Simulation summary

Si5Ge7 in Cm, no. 8, under 3 GPa | rev-vdW-DF2 | calculated E_g (direct): 0.206 eV